an O vacancy with added 2 H near the interface of amorphous Al2O3 on amorphous SiO2, 5.2 Å into the amorphous Al2O3 from interface 1 by HSE (remark: one site in one model; a metastable level; the passivant doesn't stay bonded at the defect; this method missed its lab check) => (+1/0) charge transition level above the a-Al<sub>2</sub>O<sub>3</sub> VBM 1.74 eV
Al-vacancy defect near the interface between Al<sub>2</sub>O<sub>3</sub> and Al<sub>0.25</sub>Ga<sub>0.75</sub>N(0001), 3.4 Å into the Al0.25Ga0.75N from interface 1, the Ga face, (0001), of Al0.25Ga0.75N against Al2O3, at a site bonded to 4 N by HSE (remark: one site in one model; this method missed its lab check) => (-1/-2) charge transition level above the a-Al<sub>2</sub>O<sub>3</sub> VBM 2.09 eV, (-1/-2) charge transition level below the CBM of amorphous Al<sub>2</sub>O<sub>3</sub> 3.35 eV, trap energy E<sub>T</sub> − E<sub>V</sub> for the -2/-3 transition, with respect to the Al<sub>0.25</sub>Ga<sub>0.75</sub>N valence band 2.49 eV, E<sub>c</sub> − E(-2/-3), Al<sub>0.25</sub>Ga<sub>0.75</sub>N 1.22 eV, (-2/-3) charge transition level above the a-Al<sub>2</sub>O<sub>3</sub> VBM 2.70 eV, (-2/-3) charge transition level below the CBM of amorphous Al<sub>2</sub>O<sub>3</sub> 2.73 eV
N on O's site near the interface of amorphous Al2O3 on amorphous InGaZn4O7, 2.2 Å into the amorphous InGaZn4O7 from interface 1, at a site bonded to 4 Zn by HSE (remark: one site in one model; a metastable level; the glass itself may hold the carrier; includes a wider rearrangement of the stack; not converged with the cell's size; this method missed its lab check) => (+2/+1) charge transition level above the a-Al<sub>2</sub>O<sub>3</sub> VBM 1.84 eV, (+2/+1) charge transition level below the CBM of amorphous Al<sub>2</sub>O<sub>3</sub> 3.59 eV
O vacancy near the o-Hf<sub>0.5</sub>Zr<sub>0.5</sub>O<sub>2</sub>(100)/a-Al<sub>2</sub>O<sub>3</sub> interface, 2.8 Å into the orthorhombic Hf0.5Zr0.5O2 from interface 2, at a site bonded to 2 Hf + 2 Zr by HSE (remark: one site in one model; this method missed its lab check) => (+1/0) charge transition level above the a-Al<sub>2</sub>O<sub>3</sub> VBM 3.38 eV, (+1/0) charge transition level below the CBM of amorphous Al<sub>2</sub>O<sub>3</sub> 2.06 eV, position of the 0/-1 level above the valence-band top of orthorhombic Hf<sub>0.5</sub>Zr<sub>0.5</sub>O<sub>2</sub> 5.17 eV, (0/-1) thermodynamic charge transition level referenced to the conduction-band minimum of orthorhombic Hf<sub>0.5</sub>Zr<sub>0.5</sub>O<sub>2</sub>, positive downward 0.40 eV, (0/-1) charge transition level above the a-Al<sub>2</sub>O<sub>3</sub> VBM 4.63 eV, (0/-1) charge transition level below the CBM of amorphous Al<sub>2</sub>O<sub>3</sub> 0.80 eV
Ga on As's site near the interface of Al2O3 on In0.5Ga0.5As(110), 5.1 Å into the In0.5Ga0.5As from interface 1, the upper (110) face of In0.5Ga0.5As against Al2O3, at a site bonded to 2 Ga + 2 In by HSE (remark: one site in one model; one charge is only metastable; this method missed its lab check) => (+1/0) charge transition level above the a-Al<sub>2</sub>O<sub>3</sub> VBM 3.96 eV, (+1/0) charge transition level below the CBM of amorphous Al<sub>2</sub>O<sub>3</sub> 1.48 eV, trap energy E<sub>T</sub> − E<sub>V</sub> for the -1/-2 transition, with respect to the In<sub>0.5</sub>Ga<sub>0.5</sub>As valence band 0.58 eV, E<sub>c</sub> − E(-1/-2), In<sub>0.5</sub>Ga<sub>0.5</sub>As -0.06 eV, (-1/-2) charge transition level above the a-Al<sub>2</sub>O<sub>3</sub> VBM 4.63 eV, (-1/-2) charge transition level below the CBM of amorphous Al<sub>2</sub>O<sub>3</sub> 0.80 eV